Calculated properties

Ba3Hf2Se7 in I4/mmm
functional: PET-OMat-S (machine-learned potential)
volume per atom: 30.5 Å3/atom

TiIrCuIn in F-43m, -1.6% equibiaxial strain in (111)
functional: GGA-PBEsol
volume per atom: 15.1 Å3/atom

ordered Mg0.5Zn0.5S in P3m1
functional: PBEsol+D3(BJ)
volume per atom: 20.3 Å3/atom

Cs2SiH6 in Fm-3m
functional: HSE
volume per atom: 17.3 Å3/atom